According to r2SCAN+rVV10, a free-standing (111) film of 5 cation layers cut from non-polar orthorhombic (Pbcn) Hf0.5Zr0.5O2 (indexed on a 4.9 × 5.7 × 5.2 Å cell, Hf and Zr in alternate planes, at +1.5% biaxial strain, bare) (remark: not checked against measurements; the k-mesh can miss a band edge) has an electron affinity χ referenced to the bulk CBM on the side with the higher vacuum level of 2.67 eV and an electron affinity E_vac − E_C (bulk E_C, lower of the two faces' vacuum levels) of 2.56 eV.